Simulation summary

[scalar-relativistic PBE0] an isolated pair of neutral V and Ba atoms, lowest electronic state found, head-on collision, by centre-of-mass energy (remark: not checked against measurements): distance of closest approach (at 1000 eV) = 0.615 Å, distance of closest approach (at 3000 eV) = 0.4378 Å
[HSE06 ΔSCF on r²SCAN geometries] InGaZnO4 in a low-density amorphous state at 5.53 g/cm³, O atom (neighbours Ga at 1.83 Å (which has 4 O), In at 2.14 Å (6 O), Zn at 2.15 Å (4 O), In at 2.59 Å (5 O)), defect-free, melt-quenched sample 7 (remark: not checked against measurements; a learned potential made the glass): core-level O 1s binding-energy shift (relative to its element's mean in the defect-free film) = 0.13 eV
[DLPNO-CCSD(T)/CBS//B3LYP-D4 plus ωB97M-V/SMD solvation] wet-etch step in which aqueous HF2⁻ breaks the Si-O bond of the SiO2 cluster model Si(OH)3-OSi(OH)3, 3 additional explicit water molecules, 1 M etchant, associative pathway, not the lowest path found (remark: this method missed its lab check): Gibbs energy barrier at 25 °C (largest rise from the reactants or any minimum reached first) = 51.6 kJ/mol
[r²SCAN-D4/SMD//B3LYP-D4] Si–O bond scission by water in the low-k SiOCH cluster model Si(CH3)2(OH)–OSiH3 under aqueous conditions, associative mechanism, in pure water, 3 extra water molecules treated explicitly (remark: this method missed its lab check; in ωB97M-V/SMD it lies below a neighboring minimum, so is no barrier from that side): Gibbs energy of the first transition state relative to the separated reactants (Si-O forms and 2 H transfers, 25 °C) = 103.2 kJ/mol, Gibbs energy of the second transition state relative to the separated reactants (Si-O breaks and 2 H transfers, 25 °C) = 113.0 kJ/mol
[B3LYP-D4/C-PCM] transition state of the first step of aqueous silicon–nitrogen bond cleavage by HF2⁻ in the silicon nitride model compound Si(NH2)2F–NHSiH3, 6 further explicit waters, etchant at 1 mol/L, associative path; at this point: Si-F forms: Si-N distance (bond to the leaving group) = 1.690 Å, magnitude of the imaginary frequency = 71 cm-1, Si-F distance (forming bond) = 2.813 Å, angle between the forming bond and the bond to the leaving group = 81 degrees
[PBE0-D3(BJ)//ωB97X-D3(BJ)] dissociative electron attachment to gas-phase SiH3Br yielding H⁻ and SiH2Br (remark: not checked against measurements): thermochemical threshold energy at 0 K = 3.07 eV
[HSE06 ΔSCF on r²SCAN geometries] low quartz (SiO2), Mg replacing Si adjacent to S replacing O, charge -2, atom: O with 1 Si at 1.56 Å and 1 Mg at 1.89 Å, 1.9 Å from the defect (remark: such values missed their lab check): core-level O 1s binding-energy shift (relative to the perfect crystal) = -4.25 eV
[HSE06] β-Si3N4, As replacing Si, charge -2, spin 1/2, about C1 symmetry, nucleus: As with 2 N at 1.88 to 1.91 Å, part of the defect and with the most spin (remark: this charge is never the stable one): net spin on the atom (in its Voronoi cell) = 0.567 electrons, net s spin on the atom (in its PAW sphere) = 0.012 electrons, net p spin on the atom (in its PAW sphere) = 0.332 electrons, net d spin on the atom (in its PAW sphere) = 0.007 electrons
[DD-RSH-CAM] Al7BN8 in Cm, As in an interstitial position, ordered phase of the alloy: distance from the As atom to its nearest neighbour, N (charge +3) = 1.80 Å, distance from the As atom to its nearest neighbour, N (charge +2) = 1.87 Å, distance from the As atom to its nearest neighbour, N (charge +1) = 1.91 Å, distance from the As atom to its nearest neighbour, B (charge 0) = 1.90 Å, distance from the As atom to its nearest neighbour, B (charge -1) = 1.90 Å, distance from the As atom to its nearest neighbour, B (charge -2) = 1.87 Å
[PBEsol + Boltzmann transport with a constant mean free path] ZrBe5 in P6/mmm, structure optimized with r2SCAN (remark: not checked against measurements): transverse orbital magnetoresistance Δρ/ρ (averaged over three axes, with field times mean free path at 100 T nm) = 1.9 %, transverse orbital magnetoresistance Δρ/ρ (averaged over three axes, with field times mean free path at 1000 T nm) = 78 %, longitudinal orbital magnetoresistance Δρ/ρ (averaged over three axes, with field times mean free path at 100 T nm) = 0.48 %, longitudinal orbital magnetoresistance Δρ/ρ (averaged over three axes, with field times mean free path at 1000 T nm) = 6.3 %
[ωB97M-V//PBE0-D3(BJ)] gas-phase reaction WHF5 → WF4 + HF (remark: not checked against measurements): activation enthalpy at 298 K (one step) = 137.3 kJ/mol, Gibbs energy of activation at 298 K and 1 bar (one step) = 134 kJ/mol, Gibbs energy of activation at 500 K and 1 bar (one step) = 132 kJ/mol, Gibbs energy of activation at 700 K and 1 bar (one step) = 130 kJ/mol
[PBE0-D3(BJ)/SMD//B3LYP-D4 with no outer waters] reaction [Ba(H2O)9]²⁺ + HO2⁻ ⇌ [Ba(HO2)(H2O)8]⁺ + H2O in aqueous solution, ligand, in any protonation state: peroxide (remark: the same calculation in ωB97M-V/SMD missed its lab check; the method's mean absolute error on like measurements is 8.8 log units): log10 of the binding constant at 25 °C = 3.8